Computed values

Formula; Space group; Theory; Result
L10 NiCu; P4/mmm; r2SCAN; "PDOS(E_F) of nickel 3d orbitals per eV per atom of Ni 1.28; PDOS(E_F) of copper 3d orbitals per eV per atom of Cu 0.29"
CaNi2Si2; I4/mmm; r2SCAN; "PDOS(E_F) of calcium 3d orbitals per eV per atom of Ca 0.35; PDOS(E_F) of nickel 3d orbitals per eV per atom of Ni 0.63; PDOS(E_F) of silicon 3p orbitals per eV per atom of Si 0.39"
Ni3 Pd2 Pt3; Pmmm; r2SCAN; "PDOS(E_F) of nickel 3d orbitals per eV per atom of Ni 1.65; PDOS(E_F) of palladium 4d orbitals per eV per atom of Pd 0.78; PDOS(E_F) of platinum 5d orbitals per eV per atom of Pt 0.79"
As4 Pd3 Sn1 Sr2; P4̄m2; r2SCAN; "PDOS(E_F) of strontium 4d orbitals per eV per atom of Sr 0.17; PDOS(E_F) of palladium 4d orbitals per eV per atom of Pd 0.31; PDOS(E_F) of tin 5s orbitals per eV per atom of Sn 0.12; PDOS(E_F) of tin 5p orbitals per eV per atom of Sn 0.14; PDOS(E_F) of arsenic 4s orbitals per eV per atom of As 0.041; PDOS(E_F) of arsenic 4p orbitals per eV per atom of As 0.42"